BaRhSi (P2$_1$3) was studied in rSCAN (remark: doubtful: it includes the strain energy of another functional's geometry), where its formation energy equals -0.72 eV/atom.